Simulation summary

amorphous InGaZnO4 quenched at 3 K/ps, H that isn't a hydroxyl's at an O vacancy holding one H (charge 0; with one electron trapped on metals) | HSE06 on r2SCAN geometries (remark: not checked against measurements; a learned potential made the glass; such forms are almost never the stable ones; most sites may ionize in a larger cell; some sites aren't minima in HSE06; some sites have a separate and much higher structure than the next lower charge's) | mean ¹H A_iso over 13 sites 72 MHz | ¹H hyperfine Fermi contact term (minimum over 13 sites) 5.0 MHz | ¹H Fermi contact hyperfine coupling (highest of 13 sites) 184 MHz | spread (1 s.d.) of the isotropic hyperfine constant a_iso of ¹H among 13 sites 59 MHz | ¹H isotropic hyperfine interaction, mean for the 3 sites bonded to both 1 In and 1 Ga 52 MHz | ¹H isotropic hyperfine interaction, mean for the 3 sites bonded to both 1 In and 1 Zn 95 MHz